When Cs2AgBiBr6 (Fm-3m) is measured, the bulk modulus is 27.3 GPa. r²SCAN+rVV10 predicts that Cs₂AgBiBr₆ double perovskite has a gap slope with pressure of -68.4 meV/GPa, a calculated gap slope with log volume of 1.90 eV, a calculated least direct gap slope with log volume of -0.04 eV and a hydrostatic bulk modulus of 27.8 GPa.
r2SCAN meta-GGA gives monoclinic Ca₄TbO(BO₃)₃ [Cm] (remark: 4f levels left out) a gap slope with pressure of 53.5 meV/GPa, a calculated gap slope with log volume of -5.87 eV, a calculated least direct gap slope with log volume of -5.87 eV and a hydrostatic bulk modulus of 110 GPa.
r²SCAN+U predicts that orthorhombic MgZnMnO₄ [Imma] has a gap slope with pressure of 12.2 meV/GPa, a calculated gap slope with log volume of -2.06 eV, a calculated least direct gap slope with log volume of -3.00 eV, a log moment slope with log volume of 0.46 and a hydrostatic bulk modulus of 168 GPa.
r2SCAN meta-GGA predicts that hexagonal Li₈GeO₆ [P6₃cm] has a gap slope with pressure of 43.0 meV/GPa, a calculated gap slope with log volume of -3.50 eV, a calculated least direct gap slope with log volume of -3.50 eV and a hydrostatic bulk modulus of 81.4 GPa.
r²SCAN+rVV10 gives monoclinic AgAl₅Te₈ [C2] a gap slope with pressure of 26.7 meV/GPa, a calculated gap slope with log volume of -0.94 eV, a calculated least direct gap slope with log volume of -0.94 eV and a hydrostatic bulk modulus of 35.2 GPa.
r²SCAN+rVV10 predicts that trigonal Rb₂ZrAs₂S₆ [P-3] has a gap slope with pressure of -9.9 meV/GPa, a calculated gap slope with log volume of 0.32 eV and a hydrostatic bulk modulus of 32.4 GPa.
r2SCAN meta-GGA predicts that triclinic SrCuZn(PO₄)₂ [P-1] has a gap slope with pressure of 7.6 meV/GPa, a calculated gap slope with log volume of -0.68 eV, a calculated least direct gap slope with log volume of -0.70 eV, a log moment slope with log volume of 0.01 and a hydrostatic bulk modulus of 89.6 GPa.
r2SCAN meta-GGA predicts that orthorhombic Gd₃RuO₇ [Cmcm] has a gap slope with pressure of -5.6 meV/GPa, a calculated gap slope with log volume of 0.80 eV, a calculated least direct gap slope with log volume of 0.78 eV, a log moment slope with log volume of 0.03 and a hydrostatic bulk modulus of 143 GPa.
r²SCAN+U predicts that monoclinic SrWF₅ [C2/c] has a gap slope with pressure of 13.5 meV/GPa, a calculated gap slope with log volume of -0.88 eV, a calculated least direct gap slope with log volume of -0.97 eV, a log moment slope with log volume of 0.06 and a hydrostatic bulk modulus of 65.4 GPa.
r²SCAN+U gives trigonal Al₄Cr₂O₉ [P-3c1] a gap slope with pressure of 12.2 meV/GPa, a calculated gap slope with log volume of -3.05 eV, a calculated least direct gap slope with log volume of -2.92 eV, a log moment slope with log volume of 0.19 and a hydrostatic bulk modulus of 249 GPa.
r2SCAN meta-GGA predicts that FeAsSe [P21] has a gap slope with pressure of 8.8 meV/GPa, a calculated gap slope with log volume of -1.18 eV, a calculated least direct gap slope with log volume of -0.93 eV and a hydrostatic bulk modulus of 133 GPa.
r²SCAN+U gives tetragonal CsSr₂Cr₂F₁₁ [I4/mmm] a gap slope with pressure of -4.8 meV/GPa, a calculated gap slope with log volume of 0.22 eV, a calculated least direct gap slope with log volume of -0.57 eV, a log moment slope with log volume of 0.04 and a hydrostatic bulk modulus of 45.9 GPa.